Simulation summary

According to r2SCAN+rVV10, a C atom (in C10H26HfN3; bonded to 3 H and C; one of 5 alike) of the adsorbed product of the step O-Hf(NEt2)3* → O-Hf(NHEt)(NEt2)2* + CH2=CH2 (earlier: Hf(NEt2)4 binds at O-H and loses NEt2 as HNEt2) on α-cristobalite SiO2(101) surface with 4.9 single silanol groups per nm² (surface coverage 0.61 nm⁻²) (remark: the product may have lower forms) has a C-H bond distance of 1.09 Å, an interatomic distance between bonded C atoms of 1.52 Å and a Δz above the uppermost heavy atom of the adsorbate-free surface of 1.6 Å.